DFT results

Within MACE-MPA-0 (machine-learned potential), O$_6$SeY$_2$ [I$\bar{4}$2m, #121] is found to have a shear modulus (Hill average) of 19.92 GPa, a Young's modulus (Hill average) of 56.87 GPa, an elastic constant C11 of 166.3 GPa, an elastic constant C12 of 111.6 GPa, an elastic constant C13 of 102.8 GPa and an elastic constant C33 of 216.6 GPa.
As$_2$Ge$_2$HfZr [P4mm, #99] was studied in PET-OMAD-S (machine-learned potential), where its shear modulus (Hill average) equals 65.82 GPa, its Young's modulus (Hill average) equals 165.8 GPa, its elastic constant C11 equals 193.3 GPa, its elastic constant C12 equals 83.77 GPa, its elastic constant C13 equals 66.52 GPa and its elastic constant C33 equals 216.0 GPa.